Relaxed structures from a DFT study of S on C's site at the 30° Shockley partial in C (Fd-3m)

They can include metastable forms and reference structures, such as a clean host or a free molecule. Learned potentials proposed many of the starting structures, and made any amorphous part.

The defect in the perfect supercell (C575S, charge +1, net moment 1 μB), relaxed in r2SCAN:
576
Lattice="13.0796 -12.3316 0 13.0796 12.3316 0 0 0 10.0687" pbc="T T T"
C 13.08 -10.788 0
C 14.532 -10.277 0
C 10.173 -8.73 0.001
C 14.531 -8.735 0
C 11.626 -8.218 0
C 15.983 -8.224 0.001
C 7.266 -6.676 0
C 11.625 -6.678 0
C 15.981 -6.682 0.001
C 8.719 -6.164 0
C 13.078 -6.165 0
C 17.432 -6.171 0.003
C 8.719 -4.623 0
C 13.077 -4.624 0
C 17.42 -4.625 0.009
C 5.814 -4.11 0
C 10.172 -4.11 0
C 14.528 -4.11 0.001
C 18.866 -4.11 0.013
C 5.813 -2.569 0
C 10.172 -2.57 0
C 14.529 -2.569 0
C 18.88 -2.559 0.001
C 23.25 -2.563 0.009
C 2.907 -2.055 0
C 7.266 -2.056 0
C 11.625 -2.057 0
C 15.981 -2.053 0.001
C 20.322 -2.008 0.021
C 2.906 -0.515 0
C 7.266 -0.516 0
C 11.626 -0.516 0
C 15.983 -0.512 0
C 20.337 -0.48 0.014
C 24.707 -0.509 0.001
C 0.001 0.002 0.001
C 4.359 -0.002 0
C 8.72 -0.003 0
C 13.079 -0.002 0
C 17.435 0.005 0.001
C 21.801 0.018 0.005
C 4.358 1.539 0
C 8.72 1.537 0
C 13.08 1.539 0
C 17.438 1.546 0.001
C 21.799 1.554 0.002
C 10.175 2.049 0
C 5.812 2.051 0.001
C 14.533 2.055 0
C 18.89 2.064 0.001
C 23.254 2.063 0.001
C 5.81 3.59 0.001
C 10.177 3.588 0.002
C 14.535 3.596 0
C 18.892 3.603 0.001
C 7.264 4.101 0.002
C 11.63 4.104 0.001
C 15.987 4.112 0
C 20.345 4.115 0
C 7.262 5.641 0.009
C 11.633 5.645 0.002
C 15.988 5.653 0
C 8.73 6.119 0.03
C 13.085 6.163 0.001
C 17.44 6.168 0
C 13.085 7.705 0.002
C 17.441 7.708 0
C 10.209 8.211 0.033
C 14.536 8.221 0
C 14.534 9.762 0
C 11.628 10.278 0.002
C 8.789 7.631 0.151
C 12.353 -10.274 1.259
C 12.352 -8.733 1.259
C 16.71 -8.737 1.259
C 9.446 -8.217 1.259
C 13.805 -8.221 1.259
C 9.446 -6.677 1.259
C 13.803 -6.68 1.259
C 18.161 -6.684 1.261
C 6.54 -6.163 1.259
C 10.899 -6.164 1.259
C 15.255 -6.167 1.26
C 6.54 -4.623 1.258
C 10.898 -4.624 1.259
C 15.252 -4.625 1.261
C 19.613 -4.632 1.267
C 7.993 -4.11 1.258
C 12.351 -4.111 1.259
C 16.701 -4.11 1.264
C 21.069 -4.118 1.305
C 3.634 -2.569 1.258
C 7.993 -2.569 1.258
C 12.351 -2.57 1.259
C 16.706 -2.567 1.26
C 21.075 -2.56 1.267
C 5.087 -2.056 1.258
C 9.446 -2.057 1.258
C 13.804 -2.056 1.259
C 18.159 -2.05 1.262
C 22.527 -2.048 1.265
C 0.728 -0.513 1.259
C 5.086 -0.515 1.259
C 9.446 -0.516 1.258
C 13.805 -0.515 1.259
C 18.162 -0.507 1.261
C 22.526 -0.505 1.261
C 2.18 0 1.259
C 6.539 -0.003 1.259
C 10.9 -0.004 1.258
C 15.258 0.001 1.259
C 19.613 0.019 1.266
C 23.981 0.005 1.26
C 2.179 1.541 1.259
C 6.539 1.538 1.259
C 10.901 1.536 1.259
C 15.259 1.542 1.259
C 23.98 1.546 1.259
C 19.616 1.554 1.263
C 7.993 2.049 1.259
C 3.632 2.053 1.259
C 12.354 2.051 1.259
C 16.712 2.058 1.259
C 21.071 2.064 1.261
C 7.994 3.588 1.262
C 12.357 3.592 1.259
C 16.713 3.599 1.259
C 21.072 3.603 1.26
C 5.084 4.106 1.26
C 9.453 4.092 1.267
C 13.809 4.108 1.259
C 18.166 4.115 1.259
C 9.46 5.623 1.276
C 13.811 5.65 1.259
C 18.166 5.655 1.259
C 6.536 6.159 1.264
C 10.912 6.155 1.266
C 15.262 6.166 1.259
C 10.93 7.701 1.279
C 15.263 7.707 1.259
C 12.369 8.219 1.267
C 16.715 8.222 1.258
C 12.357 9.763 1.261
C 13.809 10.277 1.259
C 13.08 -10.789 2.517
C 14.532 -10.276 2.517
C 10.172 -8.732 2.518
C 14.531 -8.735 2.517
C 11.626 -8.219 2.517
C 15.984 -8.223 2.518
C 7.266 -6.676 2.517
C 11.625 -6.679 2.517
C 15.983 -6.681 2.518
C 8.719 -6.164 2.517
C 13.077 -6.166 2.518
C 17.435 -6.168 2.518
C 8.719 -4.623 2.517
C 13.076 -4.625 2.518
C 17.433 -4.626 2.519
C 5.814 -4.11 2.517
C 10.172 -4.11 2.517
C 14.528 -4.111 2.518
C 18.887 -4.111 2.52
C 5.813 -2.569 2.517
C 10.172 -2.57 2.517
C 14.53 -2.569 2.518
C 18.889 -2.567 2.518
C 23.256 -2.567 2.521
C 2.908 -2.055 2.517
C 7.266 -2.056 2.517
C 11.625 -2.057 2.517
C 15.982 -2.054 2.518
C 20.343 -2.05 2.521
C 2.907 -0.514 2.517
C 7.266 -0.516 2.517
C 11.626 -0.517 2.517
C 15.983 -0.512 2.518
C 20.344 -0.505 2.519
C 24.707 -0.511 2.518
C 0.001 0.002 2.518
C 4.36 -0.001 2.517
C 8.72 -0.004 2.517
C 13.079 -0.002 2.517
C 17.436 0.004 2.518
C 21.799 0.006 2.519
C 4.359 1.54 2.517
C 8.721 1.536 2.518
C 13.081 1.538 2.517
C 17.438 1.546 2.518
C 21.799 1.548 2.518
C 10.176 2.046 2.519
C 5.812 2.052 2.518
C 14.533 2.054 2.517
C 18.89 2.063 2.519
C 23.253 2.059 2.518
C 5.812 3.593 2.518
C 10.178 3.584 2.521
C 14.535 3.595 2.517
C 18.892 3.603 2.518
C 7.266 4.104 2.519
C 11.631 4.103 2.519
C 15.987 4.112 2.517
C 20.345 4.115 2.518
C 7.266 5.645 2.521
C 11.635 5.644 2.521
C 15.989 5.652 2.517
C 8.723 6.154 2.525
C 13.087 6.163 2.519
C 17.441 6.168 2.517
C 8.725 7.703 2.54
C 13.092 7.706 2.521
C 17.441 7.708 2.517
C 10.183 8.221 2.525
C 14.54 8.221 2.519
C 14.536 9.763 2.518
C 11.63 10.278 2.518
C 12.353 -10.275 3.776
C 12.352 -8.734 3.776
C 16.711 -8.737 3.776
C 9.446 -8.218 3.776
C 13.805 -8.221 3.776
C 9.446 -6.677 3.776
C 13.804 -6.68 3.776
C 18.163 -6.683 3.776
C 6.54 -6.163 3.776
C 10.898 -6.165 3.776
C 15.256 -6.167 3.776
C 6.54 -4.623 3.776
C 10.898 -4.624 3.776
C 15.255 -4.625 3.776
C 19.617 -4.627 3.776
C 7.993 -4.11 3.776
C 12.35 -4.111 3.776
C 16.708 -4.111 3.776
C 21.073 -4.112 3.776
C 3.635 -2.569 3.776
C 7.993 -2.57 3.776
C 12.351 -2.57 3.776
C 16.709 -2.568 3.776
C 21.073 -2.566 3.776
C 5.087 -2.055 3.776
C 9.446 -2.057 3.776
C 13.804 -2.056 3.776
C 18.162 -2.053 3.776
C 22.527 -2.052 3.776
C 0.728 -0.513 3.776
C 5.086 -0.515 3.776
C 9.446 -0.517 3.776
C 13.805 -0.515 3.776
C 18.164 -0.51 3.776
C 22.526 -0.509 3.776
C 2.18 0 3.776
C 6.54 -0.002 3.776
C 10.9 -0.005 3.776
C 15.257 0.001 3.776
C 19.617 0.006 3.776
C 23.98 0.003 3.776
C 2.18 1.541 3.776
C 6.539 1.538 3.776
C 10.902 1.534 3.776
C 15.259 1.542 3.776
C 19.618 1.548 3.776
C 23.979 1.545 3.776
C 7.993 2.05 3.776
C 3.632 2.054 3.776
C 12.355 2.05 3.776
C 16.711 2.058 3.776
C 21.072 2.061 3.776
C 7.994 3.59 3.776
C 12.358 3.59 3.776
C 16.713 3.599 3.776
C 21.072 3.601 3.776
C 5.085 4.107 3.776
C 9.45 4.1 3.776
C 13.81 4.108 3.776
C 18.165 4.115 3.776
C 9.452 5.641 3.776
C 13.812 5.649 3.776
C 18.166 5.655 3.776
C 6.538 6.161 3.776
C 10.906 6.16 3.776
C 15.264 6.166 3.776
C 10.909 7.705 3.776
C 15.266 7.707 3.776
C 12.362 8.221 3.776
C 16.716 8.222 3.776
C 12.357 9.763 3.776
C 13.809 10.277 3.776
C 13.08 -10.789 5.034
C 14.532 -10.276 5.034
C 10.172 -8.732 5.034
C 14.531 -8.735 5.034
C 11.626 -8.219 5.034
C 15.984 -8.223 5.034
C 7.266 -6.676 5.034
C 11.625 -6.679 5.034
C 15.983 -6.681 5.034
C 8.719 -6.164 5.034
C 13.077 -6.166 5.034
C 17.435 -6.168 5.033
C 8.719 -4.623 5.034
C 13.076 -4.625 5.034
C 17.433 -4.626 5.033
C 5.814 -4.11 5.035
C 10.172 -4.11 5.034
C 14.528 -4.111 5.033
C 18.887 -4.111 5.031
C 5.813 -2.569 5.034
C 10.172 -2.57 5.034
C 14.529 -2.569 5.034
C 18.889 -2.567 5.034
C 23.256 -2.567 5.031
C 2.908 -2.055 5.034
C 7.266 -2.056 5.034
C 11.625 -2.057 5.034
C 15.982 -2.054 5.033
C 20.343 -2.05 5.031
C 2.907 -0.514 5.034
C 7.266 -0.516 5.034
C 11.626 -0.517 5.034
C 15.983 -0.512 5.034
C 20.344 -0.505 5.032
C 24.707 -0.511 5.034
C 0.001 0.002 5.034
C 4.36 -0.001 5.034
C 8.72 -0.004 5.034
C 13.079 -0.002 5.034
C 17.436 0.004 5.033
C 21.799 0.006 5.033
C 4.359 1.54 5.034
C 8.721 1.536 5.034
C 13.081 1.538 5.034
C 17.438 1.546 5.034
C 21.799 1.548 5.033
C 10.176 2.046 5.033
C 5.812 2.052 5.034
C 14.533 2.054 5.034
C 18.89 2.063 5.032
C 23.253 2.059 5.034
C 5.812 3.593 5.034
C 10.178 3.584 5.031
C 14.535 3.595 5.034
C 18.892 3.603 5.033
C 7.266 4.104 5.033
C 11.631 4.103 5.032
C 15.987 4.112 5.034
C 20.345 4.115 5.034
C 7.266 5.645 5.031
C 11.635 5.644 5.031
C 15.989 5.652 5.034
C 8.723 6.154 5.026
C 13.087 6.163 5.032
C 17.441 6.168 5.035
C 8.725 7.703 5.012
C 13.092 7.706 5.031
C 17.441 7.708 5.035
C 10.183 8.221 5.027
C 14.54 8.221 5.032
C 14.536 9.763 5.034
C 11.63 10.278 5.033
C 21.069 -4.118 6.247
C 12.353 -10.274 6.293
C 12.352 -8.733 6.293
C 16.71 -8.737 6.292
C 9.446 -8.217 6.292
C 13.805 -8.221 6.293
C 9.446 -6.677 6.293
C 13.803 -6.68 6.292
C 18.161 -6.684 6.291
C 6.54 -6.163 6.293
C 10.899 -6.164 6.293
C 15.255 -6.167 6.292
C 6.54 -4.623 6.293
C 10.898 -4.624 6.293
C 15.252 -4.625 6.29
C 19.613 -4.632 6.285
C 7.993 -4.11 6.293
C 12.351 -4.111 6.293
C 16.701 -4.11 6.288
C 3.634 -2.569 6.293
C 7.993 -2.569 6.293
C 12.351 -2.57 6.293
C 16.706 -2.567 6.291
C 21.075 -2.56 6.285
C 5.087 -2.056 6.293
C 9.446 -2.057 6.293
C 13.804 -2.056 6.293
C 18.158 -2.05 6.29
C 22.527 -2.048 6.287
C 0.728 -0.513 6.293
C 5.086 -0.515 6.293
C 9.446 -0.516 6.293
C 13.805 -0.515 6.293
C 18.162 -0.507 6.291
C 22.526 -0.505 6.29
C 2.18 0 6.293
C 6.539 -0.003 6.293
C 10.9 -0.004 6.293
C 15.258 0.001 6.293
C 19.613 0.019 6.285
C 23.981 0.005 6.292
C 2.179 1.541 6.293
C 6.539 1.538 6.292
C 10.901 1.536 6.293
C 15.259 1.542 6.293
C 23.98 1.546 6.292
C 19.616 1.554 6.289
C 7.993 2.049 6.292
C 3.632 2.053 6.293
C 12.354 2.051 6.293
C 16.712 2.058 6.292
C 21.071 2.064 6.291
C 7.994 3.588 6.29
C 12.357 3.592 6.292
C 16.713 3.599 6.293
C 21.072 3.603 6.292
C 5.084 4.106 6.292
C 9.453 4.092 6.285
C 13.809 4.108 6.293
C 18.166 4.115 6.293
C 9.46 5.623 6.275
C 13.811 5.65 6.292
C 18.166 5.655 6.293
C 6.535 6.159 6.288
C 10.912 6.155 6.286
C 15.262 6.166 6.293
C 10.93 7.701 6.272
C 15.263 7.707 6.293
C 12.369 8.219 6.285
C 16.715 8.222 6.293
C 12.357 9.763 6.29
C 13.809 10.277 6.293
C 8.788 7.631 7.4
C 17.432 -6.171 7.548
C 17.419 -4.625 7.542
C 18.866 -4.11 7.539
C 23.25 -2.564 7.543
C 20.322 -2.008 7.53
C 20.337 -0.48 7.538
C 21.801 0.018 7.547
C 21.799 1.554 7.549
C 10.177 3.588 7.55
C 7.264 4.101 7.55
C 7.262 5.641 7.543
C 11.633 5.645 7.549
C 8.73 6.119 7.522
C 13.085 7.705 7.55
C 10.209 8.211 7.519
C 13.08 -10.788 7.551
C 14.532 -10.277 7.551
C 10.173 -8.73 7.551
C 14.531 -8.735 7.551
C 11.626 -8.218 7.551
C 15.983 -8.224 7.551
C 7.266 -6.676 7.551
C 11.625 -6.678 7.551
C 15.981 -6.682 7.55
C 8.719 -6.164 7.551
C 13.078 -6.165 7.551
C 8.719 -4.623 7.551
C 13.077 -4.624 7.551
C 5.814 -4.11 7.552
C 10.172 -4.11 7.551
C 14.528 -4.11 7.551
C 5.813 -2.569 7.552
C 10.172 -2.57 7.551
C 14.529 -2.569 7.551
C 18.879 -2.559 7.55
C 2.907 -2.055 7.552
C 7.266 -2.056 7.551
C 11.625 -2.057 7.551
C 15.981 -2.053 7.551
C 2.906 -0.515 7.551
C 7.266 -0.516 7.551
C 11.626 -0.516 7.551
C 15.983 -0.512 7.551
C 24.707 -0.509 7.551
C 0.001 0.002 7.551
C 4.359 -0.002 7.551
C 8.72 -0.003 7.551
C 13.079 -0.002 7.551
C 17.435 0.005 7.551
C 4.358 1.539 7.551
C 8.72 1.537 7.551
C 13.08 1.539 7.551
C 17.438 1.546 7.551
C 10.175 2.049 7.551
C 5.812 2.051 7.551
C 14.533 2.055 7.551
C 18.89 2.064 7.55
C 23.254 2.063 7.551
C 5.81 3.59 7.55
C 14.535 3.596 7.551
C 18.892 3.603 7.551
C 11.63 4.104 7.551
C 15.987 4.112 7.551
C 20.345 4.115 7.551
C 15.988 5.653 7.551
C 13.085 6.163 7.551
C 17.44 6.168 7.551
C 17.441 7.708 7.552
C 14.536 8.221 7.552
C 14.534 9.762 7.551
C 11.628 10.278 7.55
C 12.355 -10.271 8.81
C 12.354 -8.731 8.81
C 16.708 -8.741 8.81
C 9.446 -8.217 8.81
C 13.806 -8.22 8.81
C 9.446 -6.677 8.81
C 13.804 -6.679 8.81
C 18.153 -6.696 8.81
C 6.54 -6.163 8.81
C 10.899 -6.164 8.81
C 15.256 -6.167 8.81
C 19.494 -4.667 8.81
C 6.54 -4.623 8.81
C 10.898 -4.624 8.81
C 15.253 -4.625 8.81
C 7.993 -4.11 8.81
C 12.351 -4.111 8.81
C 16.703 -4.109 8.81
S 21.211 -4.061 8.81
C 3.634 -2.569 8.81
C 7.993 -2.569 8.81
C 12.351 -2.57 8.81
C 16.705 -2.567 8.81
C 21.044 -2.381 8.81
C 5.087 -2.056 8.81
C 9.446 -2.056 8.81
C 13.804 -2.055 8.81
C 18.156 -2.048 8.81
C 22.539 -2.006 8.81
C 0.726 -0.514 8.81
C 5.086 -0.515 8.81
C 9.446 -0.516 8.81
C 13.805 -0.515 8.81
C 18.161 -0.505 8.81
C 22.539 -0.478 8.81
C 2.179 -0.001 8.81
C 6.539 -0.002 8.81
C 10.9 -0.003 8.81
C 15.258 0.001 8.81
C 19.612 0.018 8.81
C 23.987 0.017 8.81
C 2.178 1.54 8.81
C 6.539 1.538 8.81
C 10.901 1.537 8.81
C 15.259 1.542 8.81
C 19.616 1.554 8.81
C 23.984 1.552 8.81
C 3.631 2.051 8.81
C 7.993 2.05 8.81
C 12.354 2.052 8.81
C 16.712 2.058 8.81
C 21.072 2.064 8.81
C 7.993 3.591 8.81
C 12.356 3.592 8.81
C 16.713 3.599 8.81
C 21.072 3.603 8.81
C 5.08 4.1 8.81
C 9.449 4.099 8.81
C 13.808 4.109 8.81
C 18.166 4.115 8.81
C 9.457 5.637 8.81
C 13.81 5.65 8.81
C 18.166 5.655 8.81
C 6.523 6.143 8.81
C 10.908 6.155 8.81
C 15.262 6.166 8.81
C 10.906 7.695 8.81
C 15.262 7.707 8.81
C 12.357 8.219 8.81
C 16.714 8.222 8.81
C 12.352 9.762 8.81
C 13.806 10.276 8.81
